[PBEsol+U] scandium vanadate (Cmcm, #63) (remark: doubtful: it includes the strain energy of another functional's geometry): total-energy difference E − E_I41/a = 23.10 meV atom⁻¹
[SevenNet-0 (machine-learned potential)] Zr2RuGe (P21/m) (remark: without LO-TO splitting): maximum zone-center phonon frequency (no LO-TO splitting) = 222 1/cm
[LAK] TiPd2 (I4/mmm, #139), +3% axial strain in the [100] direction: near-Fermi-level density of states (DOS, window half-width ≈ 0.2 eV) = 0.518 states/eV per atom, average Fermi velocity = 3.640 10⁵ m/s, axial stress under uniaxial loading (tensile positive) = -0.308 GPa
[PBEsol] BiTeF (P63mc, #186), biaxial ε_∥ = -2%, (0001) plane: static ε_r = 27.4